Simulation summary

Within r2SCAN-D4//ωB97X-D3(BJ), the gas-phase dissociation C2HF3 → CHF=CF + F (parent molecule: trifluoroethylene) (remark: not checked against measurements) is found to have a 0 K bond dissociation energy of 5.35 eV.

the gas-phase dissociation InH(OMe)2 → InH(OMe) + OCH3 was studied in PBE0-D3(BJ)//ωB97X-D3(BJ) (remark: not checked against measurements), where its 0 K bond dissociation energy equals 2.89 eV.

the gas-phase dissociation FeF2(CO)3 → FeF2(CO)2 + CO was studied in r2SCAN-D4//ωB97X-D3(BJ) (remark: not checked against measurements), where its 0 K bond dissociation energy equals 0.21 eV.

Within B2GP-PLYP-D3(BJ)//ωB97X-D3(BJ), the gas-phase dissociation GeH2(NMe2) → GeH(NMe2) + H (remark: not checked against measurements) is found to have a 0 K bond dissociation energy of 1.62 eV.

Within B2GP-PLYP-D3(BJ)//ωB97X-D3(BJ), the gas-phase dissociation Zr(SiH3)(OMe)3 → Zr(SiH3)(OMe)2 + OCH3 (remark: not checked against measurements) is found to have a 0 K bond dissociation energy of 5.25 eV.

Within ωB97M-V//ωB97X-D3(BJ), the gas-phase dissociation SiMe3(OEt) → SiMe3 + OEt (remark: not checked against measurements; a structure keeps a stray imaginary mode) is found to have a 0 K bond dissociation energy of 5.06 eV.

Within ωB97M-V//ωB97X-D3(BJ), the MnF + O channel of gas-phase MnOF dissociation (remark: not checked against measurements; spin-contaminated) is found to have a 0 K bond dissociation energy of 4.03 eV.

the gas-phase dissociation TiCl4(SMe2) → TiCl3(SMe2) + Cl was studied in ωB97M-V//ωB97X-D3(BJ) (remark: not checked against measurements), where its 0 K bond dissociation energy equals 3.00 eV.

Within r2SCAN-D4//ωB97X-D3(BJ), the gas-phase dissociation Ir(NMe2) → Ir + NMe2 (remark: not checked against measurements) is found to have a 0 K bond dissociation energy of 2.93 eV.

Within PBE0-D3(BJ)//ωB97X-D3(BJ), the removal of NCO from gaseous SnCl3(NCO) to leave SnCl3 (remark: not checked against measurements) is found to have a 0 K bond dissociation energy of 3.40 eV.

the gas-phase dissociation SOCl2 → SOCl + Cl was studied in B2GP-PLYP-D3(BJ)//ωB97X-D3(BJ) (remark: not checked against measurements), where its 0 K bond dissociation energy equals 2.09 eV.

Within r2SCAN-D4//ωB97X-D3(BJ), the removal of SiH3 from gaseous La(SiH3)Cl2 to leave LaCl2 (remark: not checked against measurements) is found to have a 0 K bond dissociation energy of 2.19 eV.

the Rh(CO)2 + I channel of gas-phase RhI(CO)2 dissociation was studied in PBE0-D3(BJ)//ωB97X-D3(BJ) (remark: not checked against measurements), where its 0 K bond dissociation energy equals 2.67 eV.

the gas-phase dissociation SnCp(OH) → SnCp + OH was studied in CCSD(T)//ωB97X-D3(BJ) (remark: not checked against measurements), where its 0 K bond dissociation energy equals 4.09 eV.

Within B2GP-PLYP-D3(BJ)//ωB97X-D3(BJ), the IrH2 + O channel of gas-phase Ir(O)H2 dissociation (remark: not checked against measurements) is found to have a 0 K bond dissociation energy of 4.69 eV.

Within CCSD(T)//ωB97X-D3(BJ), the gas-phase dissociation GaCl2(SMe) → GaCl2 + SMe (remark: not checked against measurements) is found to have a 0 K bond dissociation energy of 3.34 eV.

Within B2GP-PLYP-D3(BJ)//ωB97X-D3(BJ), the MoFCl4 + F channel of gas-phase MoF2Cl4 dissociation (remark: not checked against measurements) is found to have a 0 K bond dissociation energy of 3.07 eV.

Within PBE0-D3(BJ)//ωB97X-D3(BJ), the gas-phase dissociation Ti(NMe2)(OH)3 → Ti(NMe2)(OH)2 + OH (remark: not checked against measurements) is found to have a 0 K bond dissociation energy of 4.45 eV.

Within ωB97M-V//ωB97X-D3(BJ), the gas-phase dissociation ZrCl(NMe2)2 → Zr(NMe2)2 + Cl (remark: not checked against measurements; a ground state's spin is unsure; spin-contaminated) is found to have a 0 K bond dissociation energy of 5.46 eV.

Within ωB97M-V//ωB97X-D3(BJ), the gas-phase dissociation Se(tBu)Cl → Se(tBu) + Cl (remark: not checked against measurements) is found to have a 0 K bond dissociation energy of 2.74 eV.

the AlCl + F channel of gas-phase AlFCl dissociation was studied in ωB97M-V//ωB97X-D3(BJ) (remark: not checked against measurements), where its 0 K bond dissociation energy equals 4.43 eV.

the gas-phase dissociation GaCl3(PMe3) → GaCl3 + PMe3 was studied in B2GP-PLYP-D3(BJ)//ωB97X-D3(BJ) (remark: not checked against measurements), where its 0 K bond dissociation energy equals 1.67 eV.

Within CCSD(T)//ωB97X-D3(BJ), the gas-phase dissociation AlH(NMe3) → AlH + NMe3 (remark: not checked against measurements) is found to have a 0 K bond dissociation energy of 0.76 eV.

the gas-phase dissociation BMe2(NH3) → BMe(NH3) + CH3 was studied in CCSD(T)//ωB97X-D3(BJ) (remark: not checked against measurements), where its 0 K bond dissociation energy equals 3.59 eV.